Calculated properties

When Cs2AgRhCl6 (P-3m1) (+2% biaxial strain in the (10-10) plane) is calculated with DD-RSH-CAM+SOC, the calculated minimum direct band gap is 5.376 eV.